Simulation summary

[r²SCAN on HSE06 geometries] β-Ga2O3 in C2/m, Be on Ga's site next to Ti on Ga's site, charge +1, spin 1/2, on the Ga site with 4 O at a mean 1.84 Å and the Ga site with 6 O at a mean 2.00 Å, about Cs symmetry, nucleus: Ga with 4 O at 1.82 to 1.86 Å, 3.24 Å from the atom with the most spin: ⁶⁹Ga quadrupole coupling constant = -16.0 MHz, spin-up minus spin-down electron count in the atom's Voronoi cell = -0.001 electrons
[PBEsol on HSE06 geometries] wurtzite GaN in P63mc, Sc on Ga's site next to interstitial N, charge +1, spin 1, about Cs symmetry, nucleus: Ga with 4 N at 1.95 to 1.96 Å, 3.62 Å from the atom with the most spin: ⁶⁹Ga quadrupole coupling constant = 1.63 MHz, spin-up minus spin-down electron count in the atom's Voronoi cell = 0.001 electrons